First-principles data

With DFT-LDA, we obtain for L12 TaIr3 (remark: without LO-TO splitting) a highest-frequency Γ mode without LO–TO splitting of 181 cm⁻¹. Calculations on hexagonal Mg6InSn (P-6m2) with GGA-PBEsol (remark: without LO-TO splitting) yield a highest-frequency Γ mode without LO–TO splitting of 258 cm⁻¹. Calculations on tetragonal MgZnTe2 (P-4m2) ([001] axis strained uniaxially by +1.2%) with GGA-PBEsol (remark: without LO-TO splitting) yield a highest-frequency Γ mode without LO–TO splitting of 274 cm⁻¹. Calculations on tetragonal FrCsAt2 (P4/mmm) ((001) in-plane biaxial strain of +1.6%, no out-of-plane cell relaxation) with GGA-PBEsol (remark: without LO-TO splitting) yield a highest-frequency Γ mode without LO–TO splitting of 49 cm⁻¹.